Computed values

amorphous C0.67Si0.33 (ρ = 2.208 g/cm³) by r2SCAN+rVV10 (remark: a learned potential made the glass) => Cahill minimum lattice thermal conductivity at room temperature 1.4 W/(m·K), high-temperature minimum thermal conductivity (Cahill model) 2.0 W/(m·K), P-wave velocity V_P 9.29 km/s, transverse speed of sound 5.50 km/s
amorphous Si0.55C0.45 (ρ = 2.680 g/cm³) by r2SCAN+rVV10 (remark: a learned potential made the glass) => Cahill minimum lattice thermal conductivity at room temperature 1.5 W/(m·K), high-temperature minimum thermal conductivity (Cahill model) 2.2 W/(m·K), P-wave velocity V_P 9.73 km/s, transverse speed of sound 6.20 km/s
amorphous Sb27S73 by r2SCAN+rVV10 (remark: a learned potential made the glass; its conductivities tend to be high) => Cahill minimum lattice thermal conductivity at room temperature 0.33 W/(m·K), high-temperature minimum thermal conductivity (Cahill model) 0.33 W/(m·K), P-wave velocity V_P 2.56 km/s, transverse speed of sound 1.41 km/s
amorphous O0.6Ba0.2Ti0.2 by r2SCAN+rVV10 (remark: a learned potential made the glass) => Cahill minimum lattice thermal conductivity at room temperature 0.67 W/(m·K), high-temperature minimum thermal conductivity (Cahill model) 0.72 W/(m·K), P-wave velocity V_P 4.25 km/s, transverse speed of sound 2.10 km/s
amorphous Hf93Pb7 oxide by r2SCAN+rVV10 (remark: a learned potential made the glass) => Cahill minimum lattice thermal conductivity at room temperature 0.89 W/(m·K), high-temperature minimum thermal conductivity (Cahill model) 0.98 W/(m·K), P-wave velocity V_P 4.66 km/s, transverse speed of sound 2.44 km/s
amorphous Sb26Ge20Se54 by r2SCAN+rVV10 (remark: a learned potential made the glass; its conductivities tend to be high) => Cahill minimum lattice thermal conductivity at room temperature 0.29 W/(m·K), high-temperature minimum thermal conductivity (Cahill model) 0.29 W/(m·K), P-wave velocity V_P 2.38 km/s, transverse speed of sound 1.31 km/s
amorphous SiAlOxNy (Si:Al = 75:25, O:N = 80:20) by r2SCAN+rVV10 (remark: a learned potential made the glass) => Cahill minimum lattice thermal conductivity at room temperature 1.2 W/(m·K), high-temperature minimum thermal conductivity (Cahill model) 1.5 W/(m·K), P-wave velocity V_P 6.84 km/s, transverse speed of sound 4.02 km/s
amorphous Ge23Sb18Se11Te48 by r2SCAN+rVV10 (remark: a learned potential made the glass; its conductivities tend to be high) => Cahill minimum lattice thermal conductivity at room temperature 0.25 W/(m·K), high-temperature minimum thermal conductivity (Cahill model) 0.25 W/(m·K), P-wave velocity V_P 2.26 km/s, transverse speed of sound 1.21 km/s
amorphous Hf0.56Zr0.39Ti0.05O2 by r2SCAN+rVV10 (remark: a learned potential made the glass) => Cahill minimum lattice thermal conductivity at room temperature 0.96 W/(m·K), high-temperature minimum thermal conductivity (Cahill model) 1.1 W/(m·K), P-wave velocity V_P 5.09 km/s, transverse speed of sound 2.62 km/s
amorphous Zr0.61Si0.29Y0.1O1.95 by r2SCAN+rVV10 (remark: a learned potential made the glass) => Cahill minimum lattice thermal conductivity at room temperature 1.0 W/(m·K), high-temperature minimum thermal conductivity (Cahill model) 1.2 W/(m·K), P-wave velocity V_P 5.71 km/s, transverse speed of sound 3.08 km/s
Hf0.6Al0.2Zr0.2Ox glass by r2SCAN+rVV10 (remark: a learned potential made the glass) => Cahill minimum lattice thermal conductivity at room temperature 1.0 W/(m·K), high-temperature minimum thermal conductivity (Cahill model) 1.2 W/(m·K), P-wave velocity V_P 5.35 km/s, transverse speed of sound 2.73 km/s
amorphous Hf0.82La0.18O1.91 by r2SCAN+rVV10 (remark: a learned potential made the glass) => Cahill minimum lattice thermal conductivity at room temperature 0.86 W/(m·K), high-temperature minimum thermal conductivity (Cahill model) 0.95 W/(m·K), P-wave velocity V_P 4.67 km/s, transverse speed of sound 2.40 km/s